First-principles data

At the HSE level, the (112̄0) facet of KNaCd₂Sb₂ (P3̄m1) (9.6 Å thick) shows a mean distance to the nearest neighbour of 3.010 Å, a distance between the film's outermost nuclei of 7.695 Å and a shortest distance between two atoms of 2.818 Å. At the GGA-PBEsol level, a neutral Mo vacancy in Mo3Se3I (R-3) (28-atom cell, from the pure elements) shows a formation energy of 2.1 eV. At the GGA-PBEsol level, the (11-20) surface of MgSnO3 (R3c) (10.5 Å film) shows an electron affinity of 5.7 eV. At the HSE level, Cd substituting for Pd in TiPd2 (I4/mmm) (1 in 18) (remark: doubtful: it includes the strain energy of another functional's geometry) shows a substitution energy of 0.5 eV. At the r²SCAN level, ScIrO4 (P21/c) shows a shortest distance between two atoms of 1.925 Å. At the r2SCAN+D4 level, the (001) surface of UB2C (Pmma) (4.1 Å film) shows a density of states within about 0.2 eV of the Fermi level of 1.062 states/eV per atom. According to r²SCAN, the neutral point defect v_{As} (site 4 of 5) in GaAl₅As₅Sb (Pm) (supercell of 48 atoms) has a net spin moment of the cell of 1 μB and a largest spin moment on one atom of 0.088 μB. According to r²SCAN, a (112̄0)-oriented film of RbCrVCl₆ (ca. 9 Å thick, outermost chlorine exchanged for bromine) has a largest spin moment on one atom of 3.221 μB. According to r2SCAN+rVV10, the point defect Pd_{Ni} in TaNi (P6₃/mmc) (1/18 substitution) has a substitution energy of 0.2 eV. At the N12 level, a neutral O interstitial in Nb15In (Pm-3m) (32-atom cell) shows a density of states within about 0.4 eV of the Fermi level of 1.052 states/eV per atom. According to r²SCAN, the neutral point defect In_{As} (site 1 of 4) in InGa₆As₇ (I4̄m2) (28-atom supercell, referenced to the pure elements) has a formation energy of 2.6 eV. According to GGA-PBEsol, the point defect Ni_{Mn} in CuMn₄GaSe₈ (I4̄m2) (1/8 substitution) (remark: doubtful) has a density of states within about 0.4 eV of the Fermi level of 0.611 states/eV per atom, a spin polarisation near the Fermi level of -4.54 %, a net spin moment of the cell of 22.43 μB and a largest spin moment on one atom of 3.433 μB. At the HISS level, the (001) facet of PdAg₂ (Pnma) (18.1 Å thick) shows a calculated band gap of 0.0 eV. According to HSEsol, the (010) facet of Mg₂AgInS₄ (Cm) (6.1 Å thick) has an ionization potential of 6.0 eV. According to HSE06+D3(BJ), the point defect Sb_{Hf} in HfVS₄ (P3̄m1) (1/6 substitution) (remark: doubtful: it includes the strain energy of another functional's geometry) has a substitution energy of 5.5 eV. At the HSE level, Pd₃AuBi₂Sb₆ (R3̄) shows a calculated band gap of 0.0 eV. According to DFT-LDA, V₂RhC (P6₃/mmc) (remark: doubtful: it includes the strain energy of another functional's geometry) has a formation energy of -0.5 eV per atom. According to GGA-PBEsol, the neutral point defect v_{Cl} (next to 1 Ag) in Fr₂AgAuCl₆ (I4/mmm) (30-atom supercell, referenced to the pure elements) has a formation energy of 1.7 eV. According to r2SCAN+SOC, the (001) surface of Sr5Ga2 (C2/c) (12.1 Å film) (remark: doubtful: it includes the strain energy of another functional's geometry) has a surface energy of 0.6 J/m². At the GGA-PBEsol level, Li₄BaBiSb (P2/m) shows a volume of 25 Å³ per atom. At the r²SCAN level, the (112̄0) facet of Hf₃N₄ (R3̄m) (6.8 Å thick) shows an electron affinity of 2.3 eV. At the HSE level, Sc₃SnN₂ (P6₃/mmc) shows a density of states within about 0.4 eV of the Fermi level of 0.194 states/eV per atom. At the HSE level, Pb substituting for Sr in Sr2CaInN (P4/mmm) (1 in 16) shows a density of states within about 0.4 eV of the Fermi level of 0.615 states/eV per atom. At the PET-OMat-S (machine-learned potential) level, Pt₃Al₂ (P6₃/mmc) shows a bulk modulus of 153 GPa.